DFT results

NiPd2Cu [Fm-3m] by r2SCAN → reflectance at 450 nm 62 %, reflectance at 550 nm 67 %, reflectance at 633 nm 70 %, reflectance at 650 nm 70 %
Y3Ni8In [R3m] by r2SCAN → bare Drude plasma energy 2.55 eV, minimum principal-axis bare plasma energy ħω_p,min 2.24 eV, lowest volume plasmon energy Ep 13.52 eV, localised surface plasmon Q factor (−ε1/ε2) for 633 nm light 0.22, percentage of solar radiation absorbed by an opaque slab 39 %, T_vis of a 10 nm film 25 %
LaMgIrO6 [P312] by r2SCAN → ρλ along the worst axis 62.6 ×10⁻¹⁶ Ω m², current spin polarization 100 %
Mn2AlB2 [P4/mbm] by r2SCAN → bulk modulus B 243 GPa
Ag2Cu(SeO3)2 [C2/m] by r²SCAN+U+rVV10 → number of 4d electrons per silver atom in filled states 9.9, centroid of the occupied Ag 4d PDOS (E_VBM = 0) -1.89 eV, number of 3d electrons per copper atom in filled states 9.2, centroid of the occupied Cu 3d PDOS (E_VBM = 0) -4.04 eV, number of 4p electrons per selenium atom in filled states 2.1, centroid of the occupied Se 4p PDOS (E_VBM = 0) -5.61 eV
NaUVO6 [P21/c] by r2SCAN → elastic stiffness constant C46 -5.4 GPa
La4CoIn [C2/m] by r2SCAN → ε′(633 nm) -4.1, ε2 at 633 nm 23
SrPt2Al3 [C2/m] by r2SCAN → density of states at the Fermi level with spin-orbit coupling 0.34 per eV per atom